Calculations on Ga4 Sr1 in I4/mmm with r2SCAN yield a net magnetic moment μ of 0.00 Bohr magnetons per atom.